DFT results

compound  symmetry  theory  shear modulus [GPa]  Young's modulus [GPa]
WB4  P63/mmc  r2SCAN meta-GGA  229  550
LiCu6  R-3  r2SCAN meta-GGA  50  133
La$_2$PtO$_4$  I4/mmm  r2SCAN meta-GGA  65  170
Bi$_{12}$O$_{16}$(AsO$_4$)  I23  r2SCAN meta-GGA  30  76